Computed values

Calculations on the (110) facet of HfPd4Au4 (No. 139) with RPBE yield an adsorption energy of CO by RPBE of -0.59 eV, an adsorption energy of COOH by RPBE of 0.08 eV and an adsorption energy of CO less that of COOH by RPBE of -0.67 eV.

Calculations on the (105) facet of Ni2Pt3 (No. 139) with r²SCAN yield a surface energy of 1.75 J/m².